We ran r2SCAN on BaSrPtO₃ (C2/m) and found that its conduction-band polaron mass is 1.0 m_0.

We ran HSE06 with a spin-orbit shift on a bilayer with PbI₂ on top of ZrNBr and found that its calculated bandgap of the bottom layer is 2.579 eV and its calculated bandgap of the top layer is 2.450 eV.

When BiAlO₃ (11-20) [R3c]/Cu₂GeSe₃ (010) [Cc] is calculated with r²SCAN+rVV10 with HSE06 band edges (remark: this method missed its lab check), the conduction-band edge of the film above that of the substrate is 0.15 eV.

We ran r²SCAN+U on Fe₃(AsO₄)₂(O₂)₄ (P-1) and found that its average electron effective mass is 5.00 m_0.

When a Ni_Sn center in glassy Sn₃₃.₃₃O₆₆.₆₇ is calculated with HSE06 (remark: this method failed its lab check; a learned potential made the glass), the σ[ε(-1/-2)] over sites, level referenced to the VBM is 0.37 eV.

When a Moᵢ center in Nb₂MoO₈ (P1) is calculated with r²SCAN with HSE06 band edges, the number of unpaired electrons per defect of charge +2 is 0.00.

We ran r2SCAN on the Mössbauer hyperfine parameters of 193Ir in IrCuZn (P3m1) and found that its Ir quadrupole splitting is 1.32 mm/s, its Vzz at the Ir nucleus is 8.57 ×10²¹ V/m² and its Ir-site field-gradient asymmetry parameter is 0.00.

We ran HSE06 on a V_Sr center in ordered Sr₀.₅Ca₁.₅Ge (Pmc2₁) (remark: further charges may be stable) and found that its E(2−/+) - E_VBM is 0.09 eV and its E_CBM - E(2−/+) is 0.72 eV.